DFT results

compound  space group  case  functional  remark  result
ALD surface step TiBr* + H* → Ti* + HBr* on the N/Ti-terminated TiN(100) slab  -  -  harmonic transition-state theory on optB88-vdW//rev-vdW-DF2  the same calculation in rev-vdW-DF2 missed its lab check on barriers; freeing the products takes more than this barrier; no saddle, and the path may rise further; a reactant or product has no intact minimum  log10 of the forward rate constant in site⁻¹ s⁻¹ at 200 °C and unit coverages -11.1; log10 of the forward rate constant in site⁻¹ s⁻¹ at 300 °C and unit coverages -7.0; log10 of the forward rate constant in site⁻¹ s⁻¹ at 400 °C and unit coverages -4.1
pristine ruthenium (0001) substrate  -  S atom (bonded to H and C, and to 2 Ru of the surface) of intact adsorbed PhSH, areal coverage of 0.99 per square nanometer  RPBE ΔSCF on r2SCAN+rVV10 geometries  its lab check passed, but had no case like this; at best metastable, as a reacted form is lower  S 2p3/2 core-level binding energy (CLBE, Fermi-level reference, aligned to one measured peak) 164.12 eV
O$_2$ interstitial in melt-quenched amorphous InGaZnO$_4$ (quench rate: 270 K/ps)  -  at the edge of a void, where it stays an S = 1 O$_2$ molecule at net charge 0, neither O attached to a metal, electron chemical potential at the CBM, O$_2$ gas reservoir  r2SCAN meta-GGA  a learned potential made the glass; not checked against measurements, and a related check on crystals missed; without dispersion; one site in one model; includes a lasting rearrangement of the glass  formation energy in charge state -1 -0.37 eV; formation energy in charge state -2 -0.96 eV
gas-phase dissociative electron attachment e⁻ + C2F5CH=CH2 → CH2CHCF2⁻ + CF3  -  parent molecule: 3,3,4,4,4-pentafluoro-1-butene  r2SCAN-D4//ωB97X-D3(BJ)  not checked against measurements  0 K thermochemical limit for the reaction 2.63 eV
C54 TiSi2  Fddd  Cr on Ti's site next to a vacancy of Ti, in the lowest form on its migration path  RPBE  a rival form or path lies close; not checked against measurements  V$_{rel}$ -11.6 Å^3
tetragonal W$_5$Si$_3$  No. 140  Si$_{\mathrm{i}}$  r2SCAN meta-GGA  not checked against measurements  effective defect formation energy in the stoichiometric compound at 300 °C 5.44 eV
gas-phase negative ion formation via e⁻ + SiHBrI → SiHI + Br⁻  -  -  r2SCAN-D4//ωB97X-D3(BJ)  not checked against measurements  0 K thermochemical limit for the reaction -0.36 eV
NiSi2  -  (110) surface, fluorite structure, unreconstructed, terrace ending in a whole Si-Ni-Si layer, vicinal to (111), lowest-energy edge termination in PBEsol at midway chemical potentials, whose least coordinated atom is Ni with 6 neighbours, stoichiometric  LDA on rescaled PBEsol geometries  not checked against measurements  E$_{surf}$ 1.40 J m⁻²
clean monoclinic HfO$_2$(001) slab  -  O atom (in OH; bonded to H, and to 2 Hf of the surface) of reacted acetic acid (split into C2H3O (on Hf and O) and OH (on Hf)), areal coverage of 0.95 per square nanometer  r2SCAN+rVV10  the surface is metastable, as it has a lower form; other products may be lower  length of the O–H bond 0.96 Å; shortest adsorbate–surface O–Hf distance 2.11 Å; largest O(adsorbate)–Hf(surface) bond distance 2.17 Å; z coordinate relative to the highest non-hydrogen atom of the slab without adsorbate 0.3 Å
reaction Rh(EtCp)(chd)* + O* → Rh(cyclo[C(CHCH3)CHCHCHCH])(chd)* + OH* on Rh(211)  -  chd: 1,3-cyclohexadiene  optB88-vdW//rev-vdW-DF2  this method puts whole depositions too far uphill  surface reaction energy ΔE, each adsorbate in its own cell -1.48 eV
the reaction SiCl* + H* → HCl* + Si* on Si-terminated tetragonal MoSi2(112)  -  -  optB88-vdW//rev-vdW-DF2  the same calculation in rev-vdW-DF2 missed its lab check; the surface itself rearranges  E$_a$ relative to separately adsorbed reactants 1.54 eV
amorphous In-Ga-Zn oxide (In:Ga:Zn = 1:3:6)  -  In atom (neighbours O at 2.14, 2.17, 2.17, 2.17, 2.23 and 2.27 Å; nearest metal Zn at 3.01 Å; 7.01 Å from the defect) at an O vacancy (charge +1; the missing O was bonded to 1 In, 1 Ga and 1 Zn; nearest metals In at 2.1 Å, Ga at 2.2 Å, Zn at 2.4 Å, Zn at 3.2 Å and Ga at 3.2 Å)  r2SCAN meta-GGA  not checked against measurements; a learned potential made the glass; it may ionize in a larger cell; this method's Ga and In couplings were 30 to 70% too small in two measured radicals; the isotropic part lacks core polarization; this form is never the stable one in HSE06  a$_{iso}$(¹¹⁵In) 75.8 MHz; smallest-magnitude principal value of the ¹¹⁵In hyperfine tensor 75.1 MHz; middle eigenvalue of the In-115 hyperfine matrix (ordered by magnitude) 75.3 MHz; largest-magnitude principal value of the ¹¹⁵In hyperfine tensor 76.9 MHz
monoclinic ZrO$_2$  No. 14  Re$_{\mathrm{Zr}}$, overall spin moment 3 μB when the defect charge is 0, 2 μB when it is -1  DD-r2SCAN  such values missed their lab check  Franck–Condon shift d$_{FC}$ in charge state 0, from the geometry of charge state -1 0.85 eV; Huang–Rhys factor S for relaxation in charge state 0 from the geometry of charge state -1 14; effective phonon energy at charge 0, 0/-1 configuration coordinate 54 meV; Franck–Condon shift d$_{FC}$ in charge state -1, from the geometry of charge state 0 0.77 eV; Huang–Rhys factor S for relaxation in charge state -1 from the geometry of charge state 0 13; effective phonon energy at charge -1, 0/-1 configuration coordinate 50 meV
gaseous TiCp(OMe)  -  name: (cyclopentadienyl)(methoxo)titanium  B2GP-PLYP-D3(BJ)//ωB97X-D3(BJ)  not checked against measurements  vertical ionization potential 6.00 eV; adiabatic IP 5.90 eV
cubic RuAl  No. 221  compression ∥ [111], all other σ$_{ij}$ = 0  r2SCAN meta-GGA  -  compressive load per unit instantaneous area at 0.8% axial shortening 2.77 GPa; compressive load per unit instantaneous area at 2% axial shortening 7.37 GPa; compressive load per unit instantaneous area at 4% axial shortening 16.3 GPa; compressive load per unit instantaneous area at 6% axial shortening 27.1 GPa; compressive load per unit instantaneous area at 8% axial shortening 39.8 GPa; compressive load per unit instantaneous area at 10% axial shortening 54.5 GPa
(101) face of alpha-cristobalite SiO$_2$ carrying 4.9 hydroxyls per square nanometre as single silanols  -  O atom (in C3H10NOSi; bonded to H and Si; accepting an H bond from O, donating an H bond to O) of the adsorbed product of the step O-SiMe2(NMe2)* + H2O → O-SiMe(NMe2)(OH)* + CH4 (earlier: SiMe2(NMe2)2 binds at O-H and loses NMe2 as HNMe2), areal coverage of 0.61 per square nanometer  HSE06 ΔSCF on r2SCAN+rVV10 geometries  its lab check passed, but had no case like this; the product may have lower forms  O 1s BE (vs. E$_{vac}$ of the adsorbate-free surface, one-point calibration to experiment) 538.16 eV; XPS chemical shift of O 1s from the substrate component 0.20 eV
organosilicate glass (SiCOH) with two methyl groups to three Si (modelled as Si27C18O45H54)  -  one Kr atom, at one cell's lowest site, centred 2.87 Å from the nearest atom of the undisturbed glass, closest contact Kr to H 2.97 Å  r2SCAN on r2SCAN+rVV10 geometries  not checked against measurements; the glass is a bond-switching model  solution energy (relative to the free gas, negative if bound) -0.05 eV
gas-phase protolysis RuCp2 + CH3OH → Ru(CH3O)Cp + CpH  -  -  r2SCAN-D4//ωB97X-D3(BJ)  the same calculation in ωB97M-V missed its lab check on activation energies; the saddle lies below the separated products  298 K activation enthalpy for the singlet channel measured from the separated-reactant asymptote 159.5 kJ mol⁻¹
Mo(100) + 10.1 N/nm² (adsorbed on the bare surface)  -  reaction 1/2 N2(g) → N(surface), A = 0.79 nm² per surface cell  r2SCAN+rVV10  this method missed its lab check; a rebuilt layer, which a real surface needn't reach; r2SCAN+rVV10's magnetism here may be an artefact  mean reaction energy between zero coverage and this coverage -2.14 eV; mean energy change of the reaction on going from 7.6 nm⁻² to this coverage -1.89 eV
H/Si(001)-(2×1), H-covered everywhere but the reaction site  -  reaction BH3(g) → BH2* + H* (dissociative adsorption) at neighbouring atoms of two dimers in one row (bare Si and bare Si), lateral cell area of 2.36 nm²  rev-vdW-DF2//r2SCAN+rVV10  not checked against measurements  reaction energy from separated reactants to product -2.37 eV
second transition state in the aqueous cleavage of the Si-C bond of Si(CH2SiH3)2F-CH2SiH3 (a cluster model of SiC or SiCO) by OH⁻  -  3 further explicit waters, etchant at 1 mol/L, associative path; at this point: Si-C breaks and H transfer  B3LYP-D4/C-PCM  -  Si–C(leaving group) distance 2.711 Å; imaginary frequency (absolute value) 283 1/cm
gaseous CH3C(CH2)C(CH2)2  -  -  ωB97M-V//ωB97X-D3(BJ)  not checked against measurements  adiabatic IP 7.73 eV
dissociative ionization of gaseous SiF$_2$(NiPr$_2$) by electron impact to give SiF$_2$, rearranged NiPr$_2$⁺ and 2 outgoing electrons  -  -  PBE0-D3(BJ)//ωB97X-D3(BJ)  not checked against measurements  0 K thermochemical limit for the reaction 7.23 eV
non-crystalline Al$_2$O$_3$ carrying 7.2 OH per nm² of surface  -  C atom (bonded to H and 2 N) of intact adsorbed imidazole, areal coverage of 0.90 per square nanometer  r2SCAN ΔSCF on r2SCAN+rVV10 geometries  one small patch, and a learned potential made the glass; the surface is metastable, as it has a lower form  C 1s BE (vs. E$_{vac}$ of the adsorbate-free surface, one-point calibration to experiment) 292.49 eV
gaseous IrI2⁻  -  triplet, anion of: iridium diiodide  r2SCAN-D4//ωB97X-D3(BJ)  the singlet is spin-contaminated, so the true gap is probably about twice this  relative electronic energy of the singlet (triplet = 0) 0.44 eV
isolated Bi atom on defective free-standing ML 1H-MoS$_2$ (one V_S, upper S sublayer)  -  -  RPBE on r2SCAN+rVV10 geometries  not checked against measurements  penetration barrier from above, relative to the landing site 8.25 eV; energy barrier for penetration through the sheet from below, measured from the landing site 6.11 eV
In-Ga-O in the amorphous phase (In:Ga at. ratio 1:2)  -  In atom (neighbours O at 2.07, 2.09, 2.11, 2.18 and 2.25 Å; nearest metal Ga at 3.08 Å; 4.05 Å from the defect) at an O vacancy (charge +1; the missing O was bonded to 1 In and 3 Ga; nearest metals In at 2.0 Å, Ga at 2.1 Å, Ga at 2.2 Å, Ga at 2.4 Å and Ga at 3.1 Å)  LAK on r2SCAN geometries  not checked against measurements; a learned potential made the glass; the isotropic part lacks core polarization; this form is never the stable one in HSE06  a$_{iso}$(¹¹⁵In) 59.9 MHz; smallest-magnitude principal value of the ¹¹⁵In hyperfine tensor 59.2 MHz; middle eigenvalue of the In-115 hyperfine matrix (ordered by magnitude) 59.4 MHz; largest-magnitude principal value of the ¹¹⁵In hyperfine tensor 61.1 MHz
polar orthorhombic (Pca21) Hf0.5Zr0.5O2 with Y on 6.25% of the cation sites and Ta on 6.25% of the cation sites  -  (001) film at -2% biaxial strain, one quasi-random Hf14Zr14Y2Ta2O64 cell  r2SCAN meta-GGA  not checked against measurements  a-axis length 5.167 Å; b-axis lattice parameter 4.960 Å; c-axis lattice parameter 5.156 Å
Mg-doped rocksalt ZnO with 75% of the cation sites substituted  -  fully relaxed, single Mg$_{36}$Zn$_{12}$O$_{48}$ SQS  DFT-LDA  the same calculation in r2SCAN+rVV10 missed its lab check  ΔE vs. wurtzite (B4) -158.2 meV per formula unit
gaseous BCl2(OMe)  -  name: dichloro(methoxy)borane  ωB97M-V without VV10//ωB97X-D3(BJ)  -  permanent dipole moment 2.37 D
the reaction CoCp(CO)2* + H* → Co(CO)2* + CpH* on Co(0001)  -  -  r2SCAN+rVV10//rev-vdW-DF2  the same calculation in rev-vdW-DF2 missed its lab check; its magnetic state may differ from rev-vdW-DF2's; only an estimate, as no saddle converged  E$_a$ relative to separately adsorbed reactants 2.24 eV
anatase (TiO$_2$)  -  Ag$_{\mathrm{Ti}}$  r2SCAN with HSE06 band edges  less sure for a partly filled d or f shell; the host's gap is unsure  E(3+/1+) - E$_{VBM}$ 0.56 eV; E$_{CBM}$ - E(3+/1+) 3.07 eV; E(1+/0) - E$_{VBM}$ 1.24 eV; E$_{CBM}$ - E(1+/0) 2.40 eV; E(0/1-) - E$_{VBM}$ 1.50 eV; E$_{CBM}$ - E(0/1-) 2.14 eV